First-principles data

r2SCAN meta-GGA gives ordered In2.5Al0.5O2 (R-3m) a D_calc of 6.70 g cm⁻³, an energy relative to the most stable decomposition products of 35 meV atom⁻¹, a cohesive energy (E_coh) of 4.26 eV atom⁻¹ and a D(EF) of 0.14 per eV per atom. r2SCAN+U+rVV10 predicts that CrF3 (P6322) has a magnetization M of 0.00 Bohr magnetons per atom. r2SCAN+rVV10 predicts that FeGa2S5 (Pnma) has a magnetization M of 0.00 Bohr magnetons per atom. r2SCAN meta-GGA predicts that Mg2IrO4 (Pbam) has a D_calc of 6.85 g cm⁻³, an energy relative to the most stable decomposition products of 113 meV atom⁻¹, a cohesive energy (E_coh) of 5.12 eV atom⁻¹ and a D(EF) of 0.16 per eV per atom. PBEsol+DMFT at 600 K with a fixed double counting, paramagnetic gives Zr3Co3GaSi2 (Pnma) a DMFT bandgap Eg in the PM phase of 0.0 eV, a DMFT mass renormalization of 1.29, a DMFT Sommerfeld coefficient per mole of formula units of 19.9 mJ/(mol K²), a maximum DMFT instantaneous local moment √⟨m_z²⟩ of 1.44 μ_B and a largest dynamically screened local magnetic moment along a single axis in the paramagnetic phase (DMFT) of 0.26 μ_B. r2SCAN+rVV10 gives NiFeAl2S5 (Cm) a V/N of 16.8 A^3/atom. the learned potential PET-OMATPES, at its own relaxed structure and not DFT's gives Mn4Fe2Ge5 (Ibam) an equilibrium volume predicted by a machine-learned interatomic potential of 14.00 A^3/atom, a MLFF-predicted E_form after MLFF relaxation of -0.146 eV atom⁻¹ and a machine-learned force field energy above the hull of competing phases at MLFF-optimised geometries of 54 meV atom⁻¹. r2SCAN meta-GGA gives the MoMnC (11-1) surface (P21/c) a WF of 3.88 eV. r2SCAN+rVV10 gives WAsO4 (Pna21) (remark: the magnetic order is undecided) a maximum local magnetic moment of 0.39 μ_B, a saturation magnetization of 0.14 T, an unsigned degree of spin polarisation at EF of 75 % and an energy gain of the FM state over the most stable alternative spin configuration of 1 meV per magnetic atom. r2SCAN+rVV10 predicts that Ruddlesden-Popper Sr3Mo2O7 has a ΔEf of -2.76 eV atom⁻¹. r2SCAN meta-GGA predicts that Mg2ScNbO6 (R3) has a D_calc of 4.26 g cm⁻³, an energy relative to the most stable decomposition products of 21 meV atom⁻¹ and a cohesive energy (E_coh) of 6.29 eV atom⁻¹. r2SCAN meta-GGA predicts that AcMn2P2 (I4/mmm) has a magnetization M of 0.00 Bohr magnetons per atom. DFT (PBEsol) gives Au2MnIn (Fm-3m) (remark: the magnetic order is undecided) a maximum local magnetic moment of 3.85 μ_B, a saturation magnetization of 0.66 T, an unsigned degree of spin polarisation at EF of 30 % and an energy gain of the FM state over the most stable alternative spin configuration of 1 meV per magnetic atom. HSE06 hybrid DFT predicts that silver gallium sulfide (AgGaS2) (P2/m) has a calculated band gap of 1.90 eV. In experiments on AgGaS2 (chalcopyrite, I-42d), the band gap is 2.55 eV. OFR2 predicts that Mn2Ni3Ga (C2/m) has a V/N of 11.6 A^3/atom. r2SCAN meta-GGA gives wurtzite lithium bromide a maximum longitudinal piezoelectric constant e33 of 0.29 C/m², a d33,max of 16.3 pC/N, a maximum longitudinal piezoelectric voltage coefficient of 328.7 mV m/N, a highest piezoelectric charge constant in shear of 22.1 pC/N, a hydrostatic piezoelectric strain constant of 0.3 pC/N and a maximum electromechanical coupling coefficient k_t² of 5.6 %. r2SCAN meta-GGA predicts that Zr2Ir2SbAs (P-4m2) has a V/N of 20.2 A^3/atom. r2SCAN meta-GGA gives Tl2MoSe4 (Pnma) a ΔEf of -0.48 eV atom⁻¹. r2SCAN+U gives Cu4Si3O10 (I41/amd) a D_calc of 4.11 g cm⁻³ and an energy relative to the most stable decomposition products of 58 meV atom⁻¹. r2SCAN+rVV10 predicts that TiNb4Te8 (P63/mmc) has a D_calc of 7.18 g cm⁻³, an energy relative to the most stable decomposition products of -13 meV atom⁻¹, a cohesive energy (E_coh) of 4.64 eV atom⁻¹ and a D(EF) of 0.35 per eV per atom. r2SCAN+U predicts that Ni2ZrO4 (Pc) has a calculated band gap of 2.87 eV. the RPA on the spins' coupling (on r2SCAN+U's orbitals) predicts that Ca2VO3 (P-3m1) has an E_AFM − EFM (RPA) of -85 meV per magnetic atom. r2SCAN meta-GGA predicts that KTi2BiTe (I4mm) has a V/N of 30.1 A^3/atom. r2SCAN+rVV10 predicts that hafnium oxynitrate (HfO(NO3)2) (Pnma) has a ΔEf of -1.31 eV atom⁻¹. r2SCAN meta-GGA gives Ag2AlO(BO3) (P21/c) a D_calc of 5.11 g cm⁻³, an energy relative to the most stable decomposition products of 78 meV atom⁻¹ and a cohesive energy (E_coh) of 5.22 eV atom⁻¹. r2SCAN meta-GGA predicts that MgAl2SiC3 (Pnma) has a magnetization M of 0.00 Bohr magnetons per atom. AFQMC on the volume (with the RPA's size correction) predicts that Na2Li2AgCl5 (Immm) has a B0 (AFQMC) of 35 GPa, an AFQMC equilibrium volume of 19.53 A^3/atom and an AFQMC volume correction of -1.6 %. r2SCAN+U gives Cu2MoO5 (I41/a) a V/N of 11.7 A^3/atom. r2SCAN meta-GGA gives Cr2V3N3 (I4/mmm) (remark: the magnetic order is undecided) a magnetization M of 0.00 Bohr magnetons per atom. r2SCAN meta-GGA gives Zr3C (P-3m1) a D_calc of 6.23 g cm⁻³, a cohesive energy (E_coh) of 6.65 eV atom⁻¹ and a D(EF) of 0.728 per eV per atom. r2SCAN meta-GGA gives the tetragonal copper manganese arsenide (211) surface (P4/nmm) an E_surf of 0.81 J/m^2. r2SCAN meta-GGA gives ordered In0.25Al0.75As (P-43m) a calculated band gap of 1.88 eV.